Within r2SCAN+rVV10, In6SnCl8 in R-3, rhombohedral is found to have a main component V_zz of the EFG tensor at In of -5.92 ×10²¹ V/m², an asymmetry parameter of the electric field gradient at In of 0.76, an unsigned quadrupole coupling constant (QCC) of In of 110 MHz, a position of the highest-frequency peak in the indium NQR spectrum of 17.5 MHz, a main component V_zz of the EFG tensor at Sn of 0.90 ×10²¹ V/m² and an asymmetry parameter of the electric field gradient at Sn of 0.00.
Within r2SCAN+rVV10, C24H24MnN6O8S2 in P-1, triclinic is found to have a main component V_zz of the EFG tensor at Mn of 0.98 ×10²¹ V/m², an asymmetry parameter of the electric field gradient at Mn of 0.44, an unsigned quadrupole coupling constant (QCC) of Mn of 7.82 MHz, a position of the highest-frequency peak in the manganese NQR spectrum of 2.26 MHz, a main component V_zz of the EFG tensor at S of -2.63 ×10²¹ V/m² and an asymmetry parameter of the electric field gradient at S of 0.65.
LaCuAu4Ga2 in R-3m, rhombohedral was studied in r2SCAN, where its main component V_zz of the EFG tensor at La equals 0.52 ×10²¹ V/m², its asymmetry parameter of the electric field gradient at La equals 0.00, its unsigned quadrupole coupling constant (QCC) of La equals 2.57 MHz, its position of the highest-frequency peak in the lanthanum NQR spectrum equals 0.552 MHz, its main component V_zz of the EFG tensor at Cu equals 1.45 ×10²¹ V/m² and its asymmetry parameter of the electric field gradient at Cu equals 0.00.
Within r2SCAN, MgNi4Cu in F-43m, cubic is found to have a main component V_zz of the EFG tensor at Mg of 0.00 ×10²¹ V/m², a main component V_zz of the EFG tensor at Ni of 0.24 ×10²¹ V/m², an asymmetry parameter of the electric field gradient at Ni of 0.00, an unsigned quadrupole coupling constant (QCC) of Ni of 0.938 MHz, a position of the highest-frequency peak in the nickel NQR spectrum of 0.469 MHz and a main component V_zz of the EFG tensor at Cu of 0.00 ×10²¹ V/m².